Simulation summary

BaCeS3 (space group Pnma) by r2SCAN+rVV10 => Pugh's ductility index (B/G) 2.55, longitudinal wave speed cL 4.55 km s⁻¹, S-wave velocity VS 2.31 km s⁻¹, Debye sound velocity vD 2.58 km s⁻¹, Debye temperature TD 253 K, glass limit of κ_lat 0.55 W/m·K
CaMg5Rh2 (space group Immm) by r²SCAN (remark: metallic, and in good metals electrons carry most of the heat) => Pugh's ductility index (B/G) 2.20, longitudinal wave speed cL 4.74 km s⁻¹, S-wave velocity VS 2.52 km s⁻¹, Debye sound velocity vD 2.82 km s⁻¹, Debye temperature TD 303 K, glass limit of κ_lat 0.71 W/m·K
AgAu4Ga3La2 (space group P-4m2) by r²SCAN (remark: metallic, and in good metals electrons carry most of the heat) => Pugh's ductility index (B/G) 5.64, longitudinal wave speed cL 3.34 km s⁻¹, S-wave velocity VS 1.26 km s⁻¹, Debye sound velocity vD 1.43 km s⁻¹, Debye temperature TD 154 K, glass limit of κ_lat 0.42 W/m·K
Eu4K2Na2O13Ta2 (space group C2/c) by r²SCAN => Pugh's ductility index (B/G) 1.97, longitudinal wave speed cL 4.87 km s⁻¹, S-wave velocity VS 2.68 km s⁻¹, Debye sound velocity vD 2.99 km s⁻¹, Debye temperature TD 362 K, glass limit of κ_lat 0.94 W/m·K
C8H8Ag2N4O5S (space group P-1) by r2SCAN+rVV10 => Pugh's ductility index (B/G) 3.94, longitudinal wave speed cL 4.19 km s⁻¹, S-wave velocity VS 1.82 km s⁻¹, Debye sound velocity vD 2.06 km s⁻¹, Debye temperature TD 286 K, glass limit of κ_lat 0.95 W/m·K
Hf3Ti3CoAs2 (space group P-62m) by r²SCAN (remark: metallic, and in good metals electrons carry most of the heat) => Pugh's ductility index (B/G) 1.77, longitudinal wave speed cL 5.24 km s⁻¹, S-wave velocity VS 2.98 km s⁻¹, Debye sound velocity vD 3.31 km s⁻¹, Debye temperature TD 383 K, glass limit of κ_lat 0.94 W/m·K
CaCuScSe3 (space group P2_1/m) by r²SCAN => Pugh's ductility index (B/G) 2.02, longitudinal wave speed cL 4.45 km s⁻¹, S-wave velocity VS 2.43 km s⁻¹, Debye sound velocity vD 2.71 km s⁻¹, Debye temperature TD 288 K, glass limit of κ_lat 0.66 W/m·K
La5Y11O24 (space group P1) by r²SCAN => Pugh's ductility index (B/G) 2.47, longitudinal wave speed cL 6.27 km s⁻¹, S-wave velocity VS 3.22 km s⁻¹, Debye sound velocity vD 3.60 km s⁻¹, Debye temperature TD 426 K, glass limit of κ_lat 1.1 W/m·K
BaS2Y (space group R-3m) by r2SCAN+rVV10 (remark: metallic, and in good metals electrons carry most of the heat) => Pugh's ductility index (B/G) 1.65, longitudinal wave speed cL 5.21 km s⁻¹, S-wave velocity VS 3.01 km s⁻¹, Debye sound velocity vD 3.34 km s⁻¹, Debye temperature TD 338 K, glass limit of κ_lat 0.72 W/m·K
BeTe (beryllium telluride) (space group P4_2/mnm) by r²SCAN => Pugh's ductility index (B/G) 2.03, longitudinal wave speed cL 4.31 km s⁻¹, S-wave velocity VS 2.35 km s⁻¹, Debye sound velocity vD 2.62 km s⁻¹, Debye temperature TD 272 K, glass limit of κ_lat 0.61 W/m·K
AgSc6Te2 (space group Pnma) by r²SCAN (remark: metallic, and in good metals electrons carry most of the heat) => Pugh's ductility index (B/G) 1.81, longitudinal wave speed cL 5.00 km s⁻¹, S-wave velocity VS 2.82 km s⁻¹, Debye sound velocity vD 3.14 km s⁻¹, Debye temperature TD 326 K, glass limit of κ_lat 0.72 W/m·K
LaVSi3 (space group P63/mmc) by r²SCAN (remark: metallic, and in good metals electrons carry most of the heat) => Pugh's ductility index (B/G) 1.20, longitudinal wave speed cL 6.43 km s⁻¹, S-wave velocity VS 4.04 km s⁻¹, Debye sound velocity vD 4.45 km s⁻¹, Debye temperature TD 503 K, glass limit of κ_lat 1.2 W/m·K
Mg2RuZn3 (space group R-3m) by r²SCAN (remark: metallic, and in good metals electrons carry most of the heat) => Pugh's ductility index (B/G) 2.06, longitudinal wave speed cL 5.24 km s⁻¹, S-wave velocity VS 2.84 km s⁻¹, Debye sound velocity vD 3.17 km s⁻¹, Debye temperature TD 377 K, glass limit of κ_lat 0.97 W/m·K
Ca2Ge2Ir (space group C2/m) by r²SCAN (remark: metallic, and in good metals electrons carry most of the heat) => Pugh's ductility index (B/G) 1.51, longitudinal wave speed cL 4.56 km s⁻¹, S-wave velocity VS 2.70 km s⁻¹, Debye sound velocity vD 2.99 km s⁻¹, Debye temperature TD 321 K, glass limit of κ_lat 0.72 W/m·K
Ga2Mn2Sn (space group C2/m) by r²SCAN (remark: metallic, and in good metals electrons carry most of the heat) => Pugh's ductility index (B/G) 2.01, longitudinal wave speed cL 3.93 km s⁻¹, S-wave velocity VS 2.15 km s⁻¹, Debye sound velocity vD 2.39 km s⁻¹, Debye temperature TD 273 K, glass limit of κ_lat 0.67 W/m·K
GaS2Sn (space group I4/mcm) by r²SCAN (remark: metallic, and in good metals electrons carry most of the heat) => Pugh's ductility index (B/G) 3.15, longitudinal wave speed cL 3.70 km s⁻¹, S-wave velocity VS 1.75 km s⁻¹, Debye sound velocity vD 1.97 km s⁻¹, Debye temperature TD 203 K, glass limit of κ_lat 0.48 W/m·K